Computed values

We ran rev-vdW-DF2 on a Sr atom occupying a Ba lattice site (Sr_Ba) (4-fold site) in orthorhombic Ba2Ge [Pnma] (12.5% Sr doping) (remark: doubtful: the k-points may have missed a band edge, or a crossing of bands) and found that its calculated energy gap between occupied and unoccupied states is 0.075 eV.

When neutral interstitial O (O_i) in orthorhombic Ta2O5 [Cmmm] (28-atom simulation cell, Ta-rich chemical potentials) is calculated with WC (remark: doubtful: it includes the strain energy of another functional's geometry), the energy of formation is 4.6 eV.

We ran PBEsol on Zn substituting for Ni (site 5 of 8) in Ni8GeSi3 [Pm] (1 in 16) and found that its N(E) within ~0.4 eV of EF is 0.427 states/eV per atom.

When cubic Ac2ZnPb [Fm-3m] is calculated with r2SCAN, the unit-cell parameter a is 8.106 angstrom.

We ran PET-OMat-S (machine-learned potential) on the (100) surface of SrAg2As2 [P4/nmm] (11.0 Å film) and found that its surface energy per unit area is 0.6 J m⁻².

When the (001) surface of KSbO2 [C2/c] (11.5 Å film) is calculated with PBEsol, the electron affinity χ is 2.6 eV.

When an As atom occupying a S lattice site (As_S) (site 4 of 4) in hexagonal ordered W0.25Mo0.75S2 [P-6m2] (sublattice concentration 1/24) is calculated with rVV10, the substitution energy is 2.2 eV.

When the monoclinic WP2 (100) surface (3.7 Å thick film) is calculated with vdW-DF2, the electron work function is 4.7 eV.

In experiments on Ag (Fm-3m), the mean surface energy is 1.14 J/m². When the hexagonal close-packed Ag (0001) surface (7.1 Å thick film) is calculated with vdW-DF-C09, the surface energy per unit area is 1.3 J m⁻².

When monoclinic ordered CdSe0.125S0.125Te0.75 [Cm] is calculated with PET-OMAD-S (machine-learned potential), the compression modulus is 43 GPa.

When tetragonal Zr2AlN3 [I4/mmm] is calculated with revPBE, the N(E) within ~0.2 eV of EF is 0.197 states/eV per atom.

When a neutral vacancy on the Al sublattice (V_Al) in CuAu-I In0.5Al0.5As (simulation box of 32 atoms) is calculated with PBEsol, the mean outward relaxation of the nearest neighbours around the defect is -0.276 angstrom and the maximum change in position of a host atom is 0.300 angstrom.

We ran PET-OMat-S (machine-learned potential) on tetragonal TiVN2 [P4/mmm] and found that its E_form is -1.4 eV atom⁻¹.

When the (100) surface of Ga3PSb2 [Imm2] (6.2 Å film) is calculated with r2SCAN, the electron affinity χ is 4.7 eV.

We ran HSE06 on a neutral Se-on-S antisite (Se_S) (site 1 of 5) in monoclinic ordered HfSnS3.5Se0.5 [Cm] (simulation box of 24 atoms) and found that its calculated largest gap near EF is 0.876 eV and its calculated energy gap between occupied and unoccupied states is 0.876 eV.

When a (11-20)-oriented slab of GaP (~8 Å thick, outermost P replaced by As) is calculated with PBEsol, the electron affinity χ is 3.8 eV.

When a N atom occupying an O lattice site (N_O) (site 1 of 3) in orthorhombic PbTiO3 [Pmm2] (doped at 1 in 18, biaxially strained by +0.75% in the (100) plane) is calculated with PBEsol, the substitution energy is 5.0 eV.

When a neutral vacancy on the Ga sublattice (V_Ga) (site 4 of 9) in triclinic YIn2Ga9N12 [P1] (simulation box of 24 atoms) is calculated with r2SCAN, the net μ_spin per cell is 3 μ_B and the largest on-site spin moment is 0.605 μ_B.

We ran vdW-DF on the hexagonal MnZn3 (0001) surface [P63/mmc] (8.7 Å thick film) and found that its surface energy per unit area is 1.2 J m⁻².

When a neutral Al-on-P antisite (site 2 of 2) in Al5P2As3 [R3m] (70-atom cell) is calculated with PBE0, the calculated energy gap between occupied and unoccupied states is 1.269 eV, the net μ_spin per cell is 2 μ_B and the largest on-site spin moment is 0.164 μ_B.

When monoclinic MgBe3O4 [Cm] is calculated with MACE-MPA-0 (machine-learned potential), the E_form is -2.7 eV atom⁻¹.

We ran LDA on a Zr atom occupying a Ti lattice site (Zr_Ti) in C15 TiCo2 [Fd-3m] (25% Zr doping) and found that its N(E) within ~0.4 eV of EF is 1.389 states/eV per atom.

We ran PBEsol on the rhombohedral CrTaC2 (10-10) surface [R-3m] (4.4 Å thick film) and found that its net spin moment is 0.2 Bohr magnetons per atom.

When a (110)-oriented slab of BN (roughly 8 angstroms thick) is calculated with LAK, the electron affinity χ is 3.5 eV.

When monoclinic ordered W0.25Mo0.75Se1.5Te0.5 [Pm] is calculated with PBE+D3(BJ) (remark: doubtful), the electron effective mass m* is 0.49 m0.

We ran PET-OMat-S (machine-learned potential) on monoclinic ordered Ta1.5Nb1.5CN2 [Cm] and found that its V/N is 12 Å3/atom.

When Cd2Al3GaSe8 [C2] is calculated with PBEsol, the hole effective mass (harmonic mean over directions) is 0.347 m0 and the ΔE_mix vs. I-4 CdGa2Se4 and I-4 CdAl2Se4 is 0.180 meV/atom.

We ran PET-OMat-S (machine-learned potential) on monoclinic Sc2InN3 [P21/m] and found that its V/N is 12 Å3/atom.

We ran PBEsol+D3(BJ) on trigonal InBPAs [P3m1] and found that its calculated band gap is 0.0 eV.

We ran PBEsol on the (010) surface of Ga4AlAs4Sb [Cm] (4.1 Å film) and found that its ionization potential (IP) is 5.2 eV.

In the lab, HfO2 (phase not stated) shows an electron affinity of 2.7 eV. When the orthorhombic HfO2 (001) surface [Pbca] (5.1 Å thick film) is calculated with PBEsol, the electron affinity χ is 4.2 eV.

We ran PBE on the trigonal ordered In0.5Ga0.5Sb (11-20) surface [P3m1] (4.5 Å thick film) and found that its electron affinity χ is 3.7 eV.